gaseous Cu(nacnac)(PH3), name: (N,N'-dimethyl-2,4-pentanediiminato)(phosphine)copper / binary-encounter-Bethe (BEB) theory on G0W0 levels//ωB97X-D3(BJ) (remark: not checked against measurements) / total cross section for ionization by electron impact at 8 eV: 0.513 Å² / total cross section for ionization by electron impact at 10 eV: 1.58 Å² / total cross section for ionization by electron impact at 12 eV: 2.94 Å² / total cross section for ionization by electron impact at 15 eV: 6.02 Å² / total cross section for ionization by electron impact at 20 eV: 12.9 Å² / total cross section for ionization by electron impact at 30 eV: 22.9 Å²
gaseous MgH(NMe2), name: (dimethylamido)hydridomagnesium / binary-encounter-Bethe (BEB) theory on G0W0 levels//ωB97X-D3(BJ) (remark: not checked against measurements) / total cross section for ionization by electron impact at 8 eV: 0.0462 Å² / total cross section for ionization by electron impact at 10 eV: 0.479 Å² / total cross section for ionization by electron impact at 12 eV: 1.23 Å² / total cross section for ionization by electron impact at 15 eV: 2.76 Å² / total cross section for ionization by electron impact at 20 eV: 5.65 Å² / total cross section for ionization by electron impact at 30 eV: 9.41 Å²
gaseous Zr(OH), name: hydroxozirconium / binary-encounter-Bethe (BEB) theory on G0W0 levels//ωB97X-D3(BJ) (remark: not checked against measurements) / total cross section for ionization by electron impact at 8 eV: 1.39 Å² / total cross section for ionization by electron impact at 10 eV: 2.88 Å² / total cross section for ionization by electron impact at 12 eV: 4.01 Å² / total cross section for ionization by electron impact at 15 eV: 5.41 Å² / total cross section for ionization by electron impact at 20 eV: 7.04 Å² / total cross section for ionization by electron impact at 30 eV: 8.55 Å²
gaseous Cr(CO)5(PH3), name: pentacarbonyl(phosphine)chromium / binary-encounter-Bethe (BEB) theory on G0W0 levels//ωB97X-D3(BJ) (remark: not checked against measurements) / total cross section for ionization by electron impact at 8 eV: 0.0533 Å² / total cross section for ionization by electron impact at 10 eV: 0.718 Å² / total cross section for ionization by electron impact at 12 eV: 1.39 Å² / total cross section for ionization by electron impact at 15 eV: 2.70 Å² / total cross section for ionization by electron impact at 20 eV: 7.19 Å² / total cross section for ionization by electron impact at 30 eV: 14.7 Å²